DFT results

We ran r2SCAN+rVV10 on Ba5In2P6 [Pbam] and found that its electron effective mass along c is 0.22 m_e, its me* along b is 0.75 m_e and its electron m* (∥ a) is 1.2 m_e.